GaAl4B3P8 (Cm) by PET-MAD-S 1.6 (machine-learned potential) -> shear modulus (Hill average) 67.90 GPa, Young's modulus (Hill average) 165.5 GPa, Poisson's ratio (Hill average) 0.218, Vickers hardness (empirical estimate) 10.25 GPa
triclinic Pb<sub>7</sub>STe<sub>6</sub> (No. 2), Pb-site Al (site 4 of 4), 1 of 14 replaced by r²SCAN+SOC (remark: doubtful: it includes the strain energy of another functional's geometry) -> substitution energy -0.2 eV
hexagonal LaCoZn (No. 189) by PBEsol (remark: without LO-TO splitting) -> highest zone-center phonon 206 cm⁻¹
monoclinic ordered NbMo<sub>0.25</sub>W<sub>0.75</sub>B (No. 8) by PBEsol -> density of states within about 0.4 eV of the Fermi level 0.328 states/eV per atom, energy of mixing from NbMoB and NbWB in the Cmcm structure -0.479 meV/atom
monoclinic Y<sub>2</sub>PtZn<sub>5</sub> (No. 11), neutral Zn-on-Pt antisite, 32-atom simulation cell by PBEsol -> density of states within about 0.4 eV of the Fermi level 0.509 states/eV per atom
tetragonal LaYBi (No. 129) by r2SCAN -> lattice constant a 4.677 Å, lattice constant c 8.990 Å, density 7.376 g/cm³, mean distance to the nearest neighbour 3.351 Å, mean distance from Bi to its 9 nearest neighbours 3.379 Å
(11-20)-oriented rhombohedral Mg<sub>4</sub>Au<sub>3</sub>Cu surface (No. 166), d<sub>slab</sub> = 9.1 Å by MACE-MPA-0 (machine-learned potential) -> surface energy 0.8 J/m²
Ag<sub>4</sub>Cu<sub>5</sub>, (001) surface slab, ~12 Å slab cut parallel to {531} of the cubic parent structure, with Rh occupying the outermost Ag sites by PBEsol -> mean distance to the nearest neighbour 2.499 Å, height between the outermost atoms 10.06 Å, distance from a replaced site to the nearest atom of the rest of the film 2.407 Å
InGaSSe (Cm) by rev-vdW-DF2 -> volume 24 Å³ per atom
(010)-oriented monoclinic NaPSe<sub>3</sub> surface (No. 12), d<sub>slab</sub> = 11.5 Å by HSE06 -> ionization energy 5.1 eV
(010)-oriented monoclinic RbKSe<sub>5</sub> surface (No. 8), d<sub>slab</sub> = 8.4 Å by LDA -> electron affinity 3.3 eV
tetragonal TiTa<sub>2</sub>W<sub>5</sub> (No. 139), Ti-site Mn, 1 of 4 replaced by MACE-MPA-0 (machine-learned potential) -> substitution energy 0.6 eV
rhombohedral carbon (No. 166), substitutional Se dopant (site 2 of 2), 1 of 52 replaced by r²SCAN+rVV10 -> theoretical gap between filled and empty levels 0.069 eV
orthorhombic Ir<sub>4</sub>Co<sub>2</sub>Ru<sub>3</sub> (No. 71) by AM05 -> density of states within about 0.4 eV of the Fermi level 1.059 states/eV per atom
rhombohedral Mg<sub>3</sub>In<sub>2</sub>O<sub>6</sub> (No. 160), In-site Zn (5-fold site), 1 of 6 replaced by PBEsol -> net spin moment of the cell 1 μB, largest spin moment on one atom 0.463 μB
HfNbTe4 (P-3m1), Ta substituting for Nb, 1 in 4 by rMS-RPBEl (remark: doubtful: it includes the strain energy of another functional's geometry) -> substitution energy 0.4 eV